Calculated properties

When MoO2Cl2 adsorbed on bare ZrN(100) (coverage 0.73 per nm², intact) is calculated with r2SCAN+rVV10 (remark: this method missed its lab check), the adsorption energy (negative if bound) is -6.65 eV.
When MoCl<sub>5</sub> adsorbed on hydroxylated m-HfO<sub>2</sub>(001), 7.6 bridging OH nm⁻² (non-dissociative adsorption, θ = 0.95 nm⁻²) is calculated with rev-vdW-DF2//r2SCAN+rVV10 (remark: not checked against measurements; at best metastable, as a reacted form is lower in r2SCAN+rVV10), the adsorption energy (negative if bound) is -1.71 eV.
We ran optB88-vdW//rev-vdW-DF2 on SiH<sub>3</sub>N(CH<sub>3</sub>)<sub>2</sub> on iPr-dad-precovered Ni/Si-terminated NiSi(111) (0.6 iPr-dad/nm²) (1.54 nm² cell, iPr-dad: 1,4-diisopropyl-1,4-diazabutadiene) (remark: the same calculation in rev-vdW-DF2 missed its lab check on clean surfaces; an adsorbed state may be short-lived) and found that its adsorption energy E<sub>ads</sub> (negative = bound) is -1.21 eV.
We ran rev-vdW-DF2 on IrH(CO)<sub>4</sub> on O-precovered Ir(111) (7.4 O/nm²) (periodic surface cell of 1.61 square nanometres) (remark: this method missed its lab check on clean surfaces; an adsorbed state may be short-lived) and found that its adsorption energy E<sub>ads</sub> (negative = bound) is -1.89 eV.
We ran optB88-vdW//rev-vdW-DF2 on NO on Ru(0001) with 9.8 preadsorbed CO per nm² (periodic surface cell of 1.02 square nanometres) (remark: the same calculation in rev-vdW-DF2 missed its lab check on clean surfaces) and found that its adsorption energy E<sub>ads</sub> (negative = bound) is -2.50 eV and its change in adsorption energy relative to the clean surface (positive = weaker binding) is 0.29 eV.
We ran r2SCAN+rVV10 on CHF3 adsorbed on bare GaAs(110) (coverage 0.74 per nm², intact) (remark: this method missed its lab check) and found that its adsorption energy (negative if bound) is -0.30 eV.
When Ti(OiPr)4 adsorbed on Si0.5Ge0.5(100), with OH on each dimer's Si and H on its Ge, on alternate sides of the row (coverage 0.41 per nm², intact) is calculated with RPBE-D3//r2SCAN+rVV10 (remark: not checked against measurements; one random arrangement of the alloy), the adsorption energy (negative if bound) is -1.20 eV.
We ran ωB97M-V//r2SCAN+rVV10 on HCOOH adsorbed at the bare (0001) face of β-Si<sub>3</sub>N<sub>4</sub> (non-dissociative adsorption, θ = 0.67 nm⁻²) (remark: not checked against measurements; the surface is metastable, as it has a lower form; at best metastable, as a reacted form is lower in r2SCAN+rVV10) and found that its adsorption energy (negative if bound) is -2.85 eV.
We ran optB88-vdW//rev-vdW-DF2 on HCN adsorbed on Al/Cu-terminated θ-CuAl2(101) (remark: the same calculation in rev-vdW-DF2 missed its lab check) and found that its adsorption energy E<sub>ads</sub> (negative = bound) is -1.51 eV and its energy of formation from CH<sub>4</sub>(g), NH<sub>3</sub>(g) and H<sub>2</sub>(g) is 1.59 eV.
We ran RPBE//rev-vdW-DF2 on PH<sub>3</sub> adsorbed on RuAl(110) exposing both Al and Ru atoms (remark: the same calculation in rev-vdW-DF2 missed its lab check; some starts fell apart, so it may be short-lived) and found that its adsorption energy E<sub>ads</sub> (negative = bound) is -1.23 eV.
We ran r2SCAN+rVV10//rev-vdW-DF2 on AlI adsorbed on Al-terminated D023-ZrAl<sub>3</sub>(110) (remark: the same calculation in rev-vdW-DF2 missed its lab check) and found that its adsorption energy E<sub>ads</sub> (negative = bound) is -2.48 eV and its formation energy with Al(s), HI(g) and H<sub>2</sub>(g) as reference states is -1.62 eV.
When CoH(PF3)4 adsorbed on Co/Si-terminated CoSi(100) precovered with 10.2 H per nm² (1.56 nm² cell) is calculated with rev-vdW-DF2 (remark: this method missed its lab check on clean surfaces), the adsorption energy E<sub>ads</sub> (negative = bound) is -0.59 eV and the change in adsorption energy relative to the clean surface (positive = weaker binding) is 0.13 eV.
When aniline adsorbed on fluorinated α-Al2O3(1-102), with 8.2 terminal F and 8.2 bridging F per nm² (coverage 0.82 per nm², intact) is calculated with HSE06-D3//r2SCAN+rVV10 (remark: not checked against measurements; the surface is metastable, as it has a lower form; a bond of the surface opens), the adsorption energy (negative if bound) is -2.46 eV.
When adsorption structure of TiF<sub>4</sub> on unterminated cubic TaN(100), distorted (non-dissociative adsorption, θ = 0.65 nm⁻²) is calculated with r2SCAN+rVV10 (remark: this method missed its lab check; the thin slab distorts; the surface is metastable, as it has a lower form), the adsorption energy (negative if bound) is -4.06 eV.
We ran rev-vdW-DF2 on Co(tmeda)Cl2 adsorbed on Co/Si-terminated CoSi2(110) (tmeda: tetramethylethylenediamine) (remark: this method missed its lab check; some starts fell apart, so it may be short-lived) and found that its adsorption energy E<sub>ads</sub> (negative = bound) is -2.45 eV and its formation energy relative to Co(s), CH<sub>4</sub>(g), NH<sub>3</sub>(g), HCl(g) and H<sub>2</sub>(g) is 2.70 eV.
We ran RPBE//rev-vdW-DF2 on Al(N,N'-dimethylacetamidinate)(C<sub>2</sub>H<sub>5</sub>)<sub>2</sub> on Al-terminated NiAl(100) (Me-amd: N,N'-dimethylacetamidinate) (remark: the same calculation in rev-vdW-DF2 missed its lab check; a bond is so stretched that an adsorbate may be little more than its pieces) and found that its adsorption energy E<sub>ads</sub> (negative = bound) is -1.00 eV and its formation energy ΔE<sub>f</sub> with respect to solid aluminum and gaseous CH<sub>4</sub>, NH<sub>3</sub> and H<sub>2</sub> is 6.56 eV.
We ran optB88-vdW//rev-vdW-DF2 on Al(CH<sub>3</sub>)<sub>3</sub>/Ni<sub>2</sub>Al<sub>3</sub>(10-11) (Al-terminated) (remark: the same calculation in rev-vdW-DF2 missed its lab check; some starts fell apart, so it may be short-lived) and found that its adsorption energy E<sub>ads</sub> (negative = bound) is -1.18 eV and its formation energy with Al(s), CH<sub>4</sub>(g) and H<sub>2</sub>(g) as reference states is 0.65 eV.
When HI adsorbed on a Rh(111) slab already carrying 2.5 Me-amd per nm² (1.57 nm² cell, Me-amd: N,N'-dimethylacetamidinate) is calculated with rev-vdW-DF2 (remark: this method missed its lab check on clean surfaces), the adsorption energy E<sub>ads</sub> (negative = bound) is -0.76 eV.
When GaCl<sub>3</sub> adsorbed on H-terminated Si(111), with one H on each top Si atom (non-dissociative adsorption, θ = 0.87 nm⁻²) is calculated with ωB97M-V//r2SCAN+rVV10 (remark: not checked against measurements; counts from the monomer, though the vapour can be largely dimers), the adsorption energy (negative if bound) is -0.54 eV.
When W(CO)6 adsorbed on hydroxylated bixbyite In2O3(111), with 3.4 bridging OH per nm² (coverage 0.56 per nm², intact) is calculated with r2SCAN+rVV10 (remark: not checked against measurements; a bond of the surface opens), the adsorption energy (negative if bound) is -0.97 eV.
When InMe3 adsorbed on α-cristobalite SiO2(101) with 4.9 OCH3 per nm² (non-dissociative adsorption, θ = 0.61 nm⁻²) is calculated with RPBE-D3//r2SCAN+rVV10 (remark: not checked against measurements; at best metastable, as a reacted form is lower in r2SCAN+rVV10), the adsorption energy (negative if bound) is -0.51 eV.
When Pt(MeCp)Me3 adsorbed on bare Cu2O(111) (non-dissociative adsorption, θ = 0.81 nm⁻²) is calculated with rev-vdW-DF2//r2SCAN+rVV10 (remark: not checked against measurements; partly dissociated, with a bond stretched by over 18%), the adsorption energy (negative if bound) is -1.20 eV.
We ran r2SCAN+rVV10//rev-vdW-DF2 on MoO<sub>2</sub>F<sub>2</sub> on Zn-precovered Mo(110) (14.3 Zn/nm²) (periodic surface cell of 1.12 square nanometres) (remark: the same calculation in rev-vdW-DF2 missed its lab check on clean surfaces) and found that its adsorption energy E<sub>ads</sub> (negative = bound) is -1.67 eV.
We ran rev-vdW-DF2//r2SCAN+rVV10 on SiH<sub>3</sub>(NiPr<sub>2</sub>) on an unsupported h-BN monolayer (non-dissociative adsorption, θ = 0.74 nm⁻²) (remark: not checked against measurements) and found that its adsorption energy (negative if bound) is -0.49 eV.